Simulation summary

crystal  system  functional  remark  electrons lost by Rh according to Bader charge analysis [e]  total magnetic moment [μB]
densified a-SiO2 with one extra Rh atom  charge +2, mean over cells' lowest sites  r2SCAN  the glass is a bond-switching model  1.21  2